First-principles data

orthorhombic ordered Sn0.125Si0.375Ge0.5 (Pmm2), ε_biax = -4.5% in the (001) plane
functional: DFT (r2SCAN)
a-axis lattice constant: 3.834 Å
unit-cell parameter b: 7.683 Å
c-axis length: 5.868 Å
ρ: 4.740 g/cc
average nearest-neighbor distance: 2.382 Å
shortest bond length from Sn to its first coordination sphere: 2.557 Å

W2S3Se (P3m1), +2.4% biaxial strain in the (0001) plane
functional: PBE+D3(BJ)
softest optical mode frequency at q = 0 (negative if unstable): 26.93 cm-1

orthorhombic ordered Sn0.125Ge0.875 (Pmm2), ε_biax = -0.8% in the (001) plane
functional: GFN1-xTB (tight binding)
mean atomic volume: 25.0 Å^3/atom

tetragonal ordered Ta0.5Nb0.5C (P4/mmm), +1.5% strain applied along the [110] axis
functional: WC
mean density of states in a window of roughly ±0.2 eV centred on E_F: 0.342 states/eV per atom
⟨v_F⟩: 8.451 10⁵ m/s
energy difference ΔE with respect to the unstrained lattice: 4.269 meV per atom
uniaxial stress (+ tensile, − compressive): 8.514 GPa

cubic AlRu2Mo (Fm-3m)
functional: PET-OMat-S (machine-learned potential)
G_VRH: 72.49 GPa
Hill-averaged Young's modulus: 197.3 GPa
second-order elastic constant C11: 297.7 GPa
second-order elastic constant C12: 206.8 GPa
second-order elastic constant C44: 99.09 GPa
Voigt-Reuss-Hill Poisson ratio ν_VRH: 0.361

orthorhombic Ni5Pd4Fe2Mn (Pmm2), ε_biax = +2.4% in the (100) plane
functional: DFT (r2SCAN)
mean density of states in a window of roughly ±0.4 eV centred on E_F: 0.566 states/eV per atom
spin polarization near E_F: -49.60 %
highest spin moment of any atom: 3.972 μ_B

B1 cesium fluoride, at 1 GPa
functional: r2SCAN+rVV10
effective mass of electrons: 0.57 mₑ

monoclinic InGa5P4As2 (Cm)
functional: GFN1-xTB (tight binding)
mean atomic volume: 23.2 Å^3/atom